When an O vacancy near the interface of amorphous HfO2 on amorphous In3GaZn2O8 (0.4 Å into the amorphous HfO2 from interface 1, at a site bonded to 2 Hf + 1 In + 1 Zn) is calculated with HSE06 (remark: one site in one model; a metastable level; this method missed its lab check), the E(+1/0) − EV, with EV of amorphous In3GaZn2O8 is 1.68 eV, the EC − Et (+1/0, a-In3GaZn2O8) is 0.58 eV, the E(+1/0) − EV, with EV of amorphous HfO2 is 2.10 eV and the EC − Et (+1/0, a-HfO2) is 3.46 eV.

We ran r2SCAN+rVV10 on Mo_6 adsorbed on F-covered α-cristobalite SiO2(101) (4.9 F/nm²) (remark: this method missed its lab check; reactions weren't searched for, so a lower one may exist) and found that its relative energy of the surface-bond-cleaving geometry versus the lowest-lying intact geometry is -0.83 eV.

We ran PBEsol on HSE06 geometries on C_O in monoclinic ZrO2 (space group P2_1/c) (charge +3, spin 1/2, on the O site with 3 Zr at a mean 2.09 Å, about C1 symmetry, nucleus: O with 1 C at 1.39 Å and 3 Zr at 2.21 to 2.65 Å, 1.39 Å from the atom with the most spin) and found that its isotropic hyperfine parameter a for ¹⁷O is -5.08 MHz, its axial component of the ¹⁷O hyperfine tensor, (A∥ − A_iso)/2 is -14.6 MHz, its nuclear quadrupole coupling constant of ¹⁷O is -7.15 MHz and its local spin population from Voronoi analysis is 0.099 electrons.

When the reaction Ru(tmm)(CO)3* → Ru(tmm)(CO)2* + CO* on Ru(0001) precovered with 3.1 tmm per nm² (1.59 nm² cell, tmm: trimethylenemethane) is calculated with harmonic transition-state theory on RPBE//rev-vdW-DF2 (remark: getting through the layer probably has a higher barrier; may be too fast, as any rise to the separated fragments isn't counted), the log₁₀ of the reaction probability per gas-surface collision at 300 °C, without blocking by the layer is -42.4.